Simulation summary

## the reaction MoCl5* + B* → MoCl4* + BCl* on Mo(321) precovered with 16.2 B per nm², 1.11 nm² cell
optB88-vdW//rev-vdW-DF2 results
remark: the same calculation in rev-vdW-DF2 missed its lab check on clean surfaces' barriers; the search may have missed a lower arrangement of the layer; the clean surface was searched harder than the layer
change in apparent activation energy relative to the clean surface, both measured from the gas phase: 2.44 eV

## reaction HI* → H* + I* on Ru(0001) precovered with 1.3 PhEt per nm², 1.59 nm² cell, PhEt: ethylbenzene
optB88-vdW//rev-vdW-DF2 results
remark: the same calculation in rev-vdW-DF2 missed its lab check on clean surfaces' barriers; the clean surface's value is doubtful; the clean surface's cell may differ in width
change in apparent activation energy relative to the clean surface, both measured from the gas phase: 0.20 eV

## (CH3)2NNH2(ads) → N(CH3)2(ads) + NH2(ads) on EtCp-precovered Rh(111) (1.9 (EtCp) per nm²), surface cell area 1.57 nm²
rev-vdW-DF2 results
remark: this method missed its lab check on clean surfaces' barriers; the clean surface's cell may differ in width
change in apparent activation energy relative to the clean surface, both measured from the gas phase: 0.44 eV

## reaction Ir(EtCp)(chd)* + O* → Ir(cyclo[C(CHCH3)CHCHCHCH])(chd)* + OH* on Ir(111) precovered with 5.0 O per nm², 1.61 nm² cell, chd: 1,3-cyclohexadiene
r²SCAN+rVV10//rev-vdW-DF2 results
remark: the same calculation in rev-vdW-DF2 missed its lab check on clean surfaces' barriers; the clean surface's cell may differ in width
change in apparent activation energy relative to the clean surface, both measured from the gas phase: 0.09 eV